We ran transition-state theory on optB88-vdW//r²SCAN+rVV10 (no better than guessing on published processes) on the initial uptake of bis(acetylacetonato)dicarbonylruthenium with no inhibitor on TiN(111), with a full layer of O in the places of the next N, and H on one O in three versus amorphous SiO2 with 4.1 OH per nm² (precursor at 10 Pa) (remark: r2SCAN+rVV10 missed its lab check on sticking probabilities; first steps on ideal surfaces, not a film's selectivity; one patch of a glass that a learned potential made; the slab has a lower form; this approach missed its lab check on selectivity; uptake on SiO2 is rough; uptake on oxidised TiN is rough) and found that its log10 of the uptake rate on oxidised TiN over that on SiO2 at 250 °C is 2.4 and its log10 of the uptake rate on oxidised TiN over that on SiO2 at 350 °C is 0.9.